## orthorhombic ordered Mg0.25Cd0.75Sb2 in C222, temperature: 300, bands: hse06, carriers: holes, doping: 19
AMSET without the carriers' screening of phonons (r2SCAN's bands fitted to HSE06's, with spin-orbit coupling) results
Seebeck coefficient calculated with AMSET at 300 K and a hole concentration of 10¹⁹ cm⁻³: 255 uV/K
(S²σ)_max for hole doping (AMSET, T = 300 K): 28.9 μW/(cm K²)
(S²σ)_max for hole doping along the highest-PF axis (AMSET, T = 300 K): 37.3 μW/(cm K²)
p-type power factor anisotropy at 300 K (AMSET, best-axis peak over worst-axis value at the same doping): 2.2
peak p-type ZT at 300 K with an assumed lattice thermal conductivity: 0.40

## Cu3Au3Ta2Se8 in R3m
phonons at Γ and the response to a field (r2SCAN) results
static dielectric constant used in AMSET: 6.0
ħω_po: 14 meV

## tetragonal Ag1 Cu1 Li4 Sb2 in I-42d
r2SCAN+rVV10 results
net magnetic moment μ: 0.00 μB per atom

## Nb2CH in R-3m
r2SCAN results
volume per atom: 10.8 Å^3/atom